With rev-vdW-DF2, we obtain for the band of the bend of OH bonded to Si (mixed with the Si-O stretch of OH bonded to Si; motion of the slab's own bonds; one mode per cell) at the reacting site before the step O-H* + Hf(MeCp)2Me(OMe) → O-Hf(MeCp)Me(OMe)* + MeCpH on α-cristobalite SiO₂(101) surface with 4.9 single silanol groups per nm² (1.6 nm² per periodic cell) (remark: not checked against measurements) an infrared intensity (per cell, field normal to the surface) of 11 km/mol.
With DFT-PBEsol, we obtain for the band of the Si-H stretch of SiH bonded to three Si (4 modes per cell) at the reacting site before the step Si-H* + Hf(OMe)4 → Si-Hf(OMe)3* + MeOH on H/Si(100)-(2×1) at 1 ML coverage (one H on each dimerized Si) (1.2 nm² per periodic cell) (remark: not checked against measurements; rough, from few k-points) an infrared intensity (per cell, summed over both in-plane directions) of 75 km/mol.